Hg5O4Br2 (No. 72), neutral O monovacancy, 44-atom cell, from the pure elements by DFT (r2SCAN) (remark: doubtful: it includes the strain energy of another functional's geometry) => formation energy 1.01 eV
Ti3AlO (Cmcm), (110) surface, 5.8 Å film by HSEsol (remark: doubtful: it includes the strain energy of another functional's geometry) => γ_surf 2.32 J/m^2
Ti2Nb3Ru5(100) (No. 12), 12.9 Å film by HSEsol => WF 4.13 eV
GdCu4In (No. 216), neutral In monovacancy, 24-atom cell by hybrid DFT (HSE06) (remark: doubtful: the k-mesh, or the interpolation on it, may be too coarse) => net magnetic moment of the simulation cell (spin only) 29.25 μB
Cs2UBr6 (No. 225) by hybrid DFT (HSE06) (remark: doubtful: it includes the strain energy of another functional's geometry) => enthalpy of formation -1.96 eV/atom
Y8ZnAl2 (No. 2), Lu incorporated on the Y sublattice (next to 2 Al, 10 Y and 1 Zn), 1 in 24 by BLYP => DOS within ~0.4 eV of EF 1.116 states/eV per atom
Rb2CdSnCl6(10-10) (No. 148), 6.6 Å film by hybrid DFT (HSE06) => calculated bandgap 3.57 eV
Ba2AuInO4 (No. 123), Cd incorporated on the In sublattice, 1 in 4 by HISS (remark: doubtful) => calculated largest gap near EF 1.993 eV, net magnetic moment of the simulation cell (spin only) 0.500 μB, maximum spin magnetic moment on a single atom 0.096 μB
In3Se4 (No. 215) by DFT (r2SCAN) => cell length a 6.028 Å
TiMnRhGe, thin (110)-oriented layer, about 13 Å thick, with Si for the outermost Ge by DFT (r2SCAN) (remark: doubtful) => calculated bandgap 0.00 eV
Ruddlesden-Popper Sr2TiO4 (I4/mmm), (100) surface, 9.7 Å film by HISS => conduction band minimum below the vacuum level 1.28 eV
TaWAu, (100) film, about 8 Å thick, with Pt for the outermost Au by HISS => DOS within ~0.2 eV of EF 0.421 states/eV per atom
PtCu3(0001) (No. 194), 4.2 Å film by DFT (PBEsol) => WF 5.19 eV
Zr2WCr3 (No. 166) by rSCAN => DOS within ~0.4 eV of EF 0.718 states/eV per atom
TiTaW2(110) (No. 216), 11.2 Å film by MACE-MPA-0 (machine-learned potential) => γ_surf 2.48 J/m^2
TiBi2 (No. 140) by DFT (r2SCAN) => enthalpy of formation -0.16 eV/atom
K2HSBr (No. 11) by PBEsol+D3(BJ) (remark: doubtful: it includes the strain energy of another functional's geometry) => enthalpy of formation -1.32 eV/atom
Sr3NbTi2O9 (No. 164), neutral O monovacancy (next to 2 Ti), 30-atom cell, from the pure elements by MACE-MPA-0 (machine-learned potential) => formation energy 5.88 eV
TiSn3SAsSe6 (Cm), close pair by HSE06+D3(BJ) (remark: doubtful: it includes the strain energy of another functional's geometry) => pair interaction energy (negative = attractive) -0.701 eV
chalcopyrite CdGeAs2 (I-42d), P substituting for As, 1 in 16 by PET-OMat-S+D3(BJ) (machine-learned potential) => substitutional energy -0.09 eV
L12 Ni3Ge(111), 4.1 Å film by DFT (r2SCAN) => DOS within ~0.2 eV of EF 1.413 states/eV per atom
Rh2Ga2Ge (No. 164) by DFT (r2SCAN) => DOS within ~0.4 eV of EF 0.479 states/eV per atom
W3Si5Ge (C2) by PET-OMAD-S (machine-learned potential) => shear sound speed (polycrystalline) 3.556 km/s, Debye temperature (elastic) 492.1 K
Hf2Pd9Bi (P4/mmm), neutral Hf-on-Pd antisite (site 2 of 4), 24-atom cell, from the pure elements by hybrid DFT (HSE06) (remark: doubtful: it includes the strain energy of another functional's geometry) => formation energy 2.74 eV
ScAlGeSe (No. 119) by SevenNet-0 (machine-learned potential) => enthalpy of formation -0.75 eV/atom
H2V2O5(100) (No. 12), 17.9 Å film by DFT (PBEsol) => γ_surf 0.43 J/m^2
Sc2ZrZn (No. 123), neutral Zn monovacancy, 32-atom cell by hybrid DFT (HSE06) => DOS within ~0.4 eV of EF 0.810 states/eV per atom
PtPdS4 (No. 14), I incorporated on the S sublattice (next to 2 Pd and 1 S), 6.25% I by AK13 => net magnetic moment of the simulation cell (spin only) 1 μB, maximum spin magnetic moment on a single atom 0.425 μB
Y3CoTe (No. 11) by hybrid DFT (HSE06) => calculated bandgap 0.00 eV
La2Rh4GaSn3 (No. 21) by optB88-vdW => DOS within ~0.4 eV of EF 0.717 states/eV per atom
InAl4P2Sb3 (No. 8) by optB88-vdW => calculated bandgap 0.81 eV
Au2Ag3 (No. 139), Cd incorporated on the Ag sublattice (next to 8 Ag and 4 Au), 1 in 15 by r2SCAN+SOC => DOS within ~0.4 eV of EF 0.248 states/eV per atom